Simulation summary

Within r²SCAN, the Ag impurity in the Σ19 (116)[1-10] symmetric tilt boundary of bcc molybdenum (substitutional at Mo site, 3.27 solute atoms/nm²) is found to have a d_min(Ag-Mo) of 2.75 angstrom, a QTAIM (Bader) atomic charge of the Ag solute of -0.39 e and a change in grain boundary normal expansion with respect to the clean boundary of 0.05 angstrom.